First-principles data

BaFe(PO$_{4}$)F$_{2}$ (space group P2$_{1}$/c) was studied in r2SCAN+U, where its magnetization M equals 0.00 μB per atom. Within r2SCAN+U, CoPa4O10 (space group I4/m) is found to have an E$_{f}$ of -3.60 eV per atom.